When the (100) face of VCo3 [I4/mmm] (thickness t = 5.2 Å) is calculated with PBEsol (remark: doubtful), the surface energy σ is 3.31 J/m^2. When W-site Sb (Sb_{W}) (site 2 of 2) in ordered W0.5Mo0.5S1.75Se0.25 [Cm] (on 1 of 4 sublattice sites) is calculated with PBE+D3(BJ), the ΔE_sub is 5.30 eV. We ran PBE on a sheet of Ta3WS8 (remark: doubtful) and found that its mean density of states in a window of roughly ±0.4 eV centred on EF is 0.516 states/eV per atom. We ran PBE on Ge-site vanadium in ordered Ge0.5Sn0.5O2 [Cmmm] (on 1 of 4 sublattice sites) and found that its ΔE_sub is -2.32 eV. When Ta substituting for Zr in C15 ZrMo2 [Fd-3m] (1 in 8) is calculated with LDA (remark: doubtful: it includes the strain energy of another functional's geometry), the ΔE_sub is 0.64 eV. When the (100) face of bronze-phase titania (thickness t = 17.6 Å) is calculated with PBE, the calculated bandgap energy is 2.77 eV. Experiment gives TiO2 (TiO2 (B), C2/m) a band gap of 3.0 eV (n-type). When the (001) face of nickel (thickness t = 5.3 Å) is calculated with PBEsol (remark: doubtful: it includes the strain energy of another functional's geometry), the surface energy σ is 2.64 J/m^2. When Ni (Fm-3m) is measured, the mean surface energy is 1.9 J/m². When the (001) surface of rutile GeO2 [P42/mnm] (5.8 Å film) is calculated with LDA, the E_vac − E_VBM is 8.43 eV. We ran PET-OMat-S (machine-learned potential) on RuPd2NiGe2 [P-4m2] and found that its Voigt–Reuss–Hill shear modulus is 37.23 GPa, its aggregate Young's modulus Y (VRH) is 103.5 GPa, its C11 is 177.9 GPa, its C12 is 126.9 GPa, its C13 is 143.1 GPa and its C33 is 269.5 GPa. When the (110) face of stishovite (silicon dioxide) [P42/mnm] (thickness t = 14.7 Å) is calculated with r²SCAN (remark: doubtful: it includes the strain energy of another functional's geometry), the surface energy σ is 1.41 J/m^2. In the lab, SiO2 (amorphous) shows a mean surface energy of 0.259 J/m² (296 K, surface in air, HF solution calorimetry). We ran HSE06 on a neutral Al vacancy (site 2 of 2) in Al2BAs3 [P3m1] (24-atom cell) (remark: doubtful: the moment doesn't fit the electron count, so bands are partly filled on this k-mesh) and found that its calculated gap between the highest occupied and lowest unoccupied levels is 0.000 eV, its total magnetic moment per cell is 2 μ_B and its maximum site-projected spin moment is 0.357 μ_B. We ran WC on Hf5ZrCN5 [Cm] and found that its calculated bandgap energy is 0.00 eV.